{"compound": "Zn₄InAs₃", "space_group": "R-3m", "method": "DFT (r2SCAN)", "remark": "metallic, and in good metals electrons carry most of the heat", "bulk-to-shear modulus ratio": 1.90, "compressional wave velocity [km s⁻¹]": 3.54, "transverse sound velocity [km s⁻¹]": 1.97, "average speed of sound [km s⁻¹]": 2.19, "θD [K]": 236, "κph,min [W m⁻¹ K⁻¹]": 0.54}